We ran rev-vdW-DF2//r2SCAN+rVV10 on the reaction PHC(CH3)3* → PC(CH3)3* + H* (decomposition of an adsorbed fragment; the group's H moves to a surface Ge atom that is three or more bonds from its site, and its P atom bonds to a surface Ge atom that is two bonds from its site) at the two atoms of one dimer (Ge-PHC(CH3)3 and Ge-H) on otherwise clean Si(001)-2×1, with its top layer of Ge (2.36 nm² cell) (remark: not checked against measurements) and found that its reaction energy for forming the product at the most favorable site found is 0.05 eV. We ran r2SCAN+rVV10//rev-vdW-DF2 on the reaction Al(CH3CH(CH2)CH3)3Cl* + Cu* → Al(CH3CH(CH2)CH3)2Cl* + Cu(CH3CH(CH2)CH3)* on Al/Cu-terminated θ-CuAl2(101) (remark: this method puts whole depositions too far uphill; a bond is so stretched that an adsorbate may be little more than its pieces) and found that its ΔE_r (each adsorbed species calculated separately) is -0.84 eV. When the ligand transfer F* + SOCl2 → Cl* + SOFCl, which hands Cl to a top Al atom (originally bonded to 5 F) on surface site with coordination number 5 on α-AlF3(01-12) (periodic surface cell, 1.92 nm² in area) is calculated with rev-vdW-DF2//r2SCAN+rVV10 (remark: not checked against measurements; the ligand ends on another atom), the ΔE_r from isolated reactants to desorbed products is 0.36 eV and the desorption energy (E_des) of the gas-phase product is 0.29 eV. When the reaction H2O* → OH* + H* on Rh(111) precovered with 1.3 hfac per nm² (1.57 nm² cell, hfac: hexafluoroacetylacetonate) is calculated with optB88-vdW//rev-vdW-DF2 (remark: not checked against measurements), the ΔE_r (each adsorbed species calculated separately) is 0.42 eV.